A 2D slab of PtNb₂Se₆ (#12) (1-layer slab) was studied in HSE06+D3(BJ) (remark: doubtful: it includes the strain energy of another functional's geometry), where its heat of formation equals -0.62 eV/atom.
Within vdW-DF2, a Rh₂ZnIn₂(100) slab (#127) (t_film = 9.8 Å) (remark: doubtful: it includes the strain energy of another functional's geometry) is found to have a surface energy per unit area of 1.13 J/m².
A Sc-on-Nb substitution in Hf₂NbC₃ (#164) (substitution level 1/4) was studied in r²SCAN+rVV10+SOC, where its substitution energy equals -0.43 eV.
A Zr-on-Ti substitution in TiSn₂S₂Se₄ (#164) (substitution level 1/4) was studied in rVV10, where its substitution energy equals -0.86 eV.
A neutral Se vacancy (site 3 of 7) in In5Ga3TeSe7 (Pm) (32-atom cell) was studied in RS-DDH, where its calculated maximum gap around the Fermi energy equals 1.106 eV and its calculated HOMO-LUMO gap equals 1.106 eV.
Within PBEsol, Gd2Co2Pb5Si (Amm2) is found to have a mass density of 10.67 g/cm^3, a mean nearest-neighbour (NN) spacing of 2.572 Å, a lattice parameter a of 6.680 Å, a b-axis length of 6.649 Å, a lattice constant c of 10.49 Å and a mean Si NN distance of 2.130 Å.
A Sb-on-Zn substitution (4-fold site) in Zn₂HfO₄ (#74) (substitution level 1/8) was studied in HSE06, where its calculated maximum gap around the Fermi energy equals 1.347 eV, its calculated HOMO-LUMO gap equals 0.995 eV, its cell spin magnetic moment equals 1 μB and its highest spin magnetic moment among all atomic sites equals 0.514 μB.
B₄CO₄ (#82) was studied in LDA, where its direction-averaged hole mass m_h (harmonic mean) equals 1.847 m_e.
Within HSE06, a Ba₂Sr₂Zn(001) slab (#139) (t_film = 13.4 Å) is found to have a work function Φ of 2.72 eV.
Within optB88-vdW, the (001) surface of La2HfZrPt2 (Ibam) (9.3 Å film) is found to have a work function Φ of 3.21 eV.
Ta2Mo5 (R-3m) was studied in r²SCAN+SOC, where its electronic density of states near the Fermi level (within about 0.4 eV) equals 0.459 states/eV per atom.
La₂Pd₆Sn (#164) was studied in r²SCAN+D3(BJ)-ATM, where its electronic density of states near the Fermi level (within about 0.2 eV) equals 0.569 states/eV per atom.